First-principles data

formula	space group	case	functional	remark	result
chalcopyrite BeSnAs2	I-42d	interstitial As, in the growth that favours it most	r²SCAN with HSE06 band edges	-	formation energy with Fermi level in mid gap 3.41 eV
ordered Mg0.25Hg0.25Zn0.5S	I-42m, No. 121	V_Zn center	r²SCAN with HSE06 band edges	further charges may be stable	zero phonon line (electron capture at charge -1) 1.48 eV; relaxation energy (electron capture at charge -1) 0.54 eV; mean phonon energy (electron capture at charge -1) 24 meV; lower bound on the Huang Rhys factor (electron capture at charge -1) 22.7; classical barrier to nonradiative capture (electron capture at charge -1) 0.41 eV; emission peak if radiative (electron capture at charge -1) 0.94 eV
BaCaZnP2	Cmc21	P vacancy, site 4a at 0 0.45 0.51	r²SCAN+rVV10 with HSE06 band edges	further charges may be stable	zero phonon line (electron capture at charge +2) 0.73 eV; relaxation energy (electron capture at charge +2) 0.30 eV; mean phonon energy (electron capture at charge +2) 20 meV; lower bound on the Huang Rhys factor (electron capture at charge +2) 14.9; classical barrier to nonradiative capture (electron capture at charge +2) 0.16 eV; emission peak if radiative (electron capture at charge +2) 0.43 eV
YbMo6S8	R-3	(01-12) surface, ending in S over half a plane of S and Mo	DFT-r2SCAN	-	moment within spheres of topmost atoms (Yb) 0.29 μB